Calculated properties

crystal, symmetry, case, functional, remark, effective vibrational energy ħΩ of the charge +2 state along the +2/+1 configuration coordinate [meV], "relaxation energy in charge state +1, from the equilibrium geometry of charge state +2 [eV]", Huang–Rhys factor S for relaxation in charge state +1 from the geometry of charge state +2, effective vibrational energy ħΩ of the charge +1 state along the +2/+1 configuration coordinate [meV], luminescence band width at 0 K for capture of an electron by the defect with charge +2 [eV]
HfO2, Pca21, "Ti on Hf's site, net spin 2 μB at charge +2 and 1 μB at charge +1", DD-r2SCAN, the same atoms are lower as another defect; such values missed their lab check, 26, 1.39, 43, 28, 0.53